We ran ωB97X-D3(BJ) on the transition state of the gas-phase protolysis Ir(MeCp)(chd) + HBr → Ir(chd)Br + MeCpH (singlet path; MeCpH: 1-methylcyclopentadiene, chd: 1,3-cyclohexadiene) and found that its breaking iridium–carbon bond distance is 2.21 Å, its Ir–C Mayer BO (bond being broken) is 1.82, its breaking hydrogen–bromine bond distance is 2.26 Å, its H–Br Mayer BO (bond being broken) is 0.20, its distance between the Ir and Br atoms of the bond being made is 3.65 Å and its Mayer bond index for the forming Ir-Br bond is 0.14.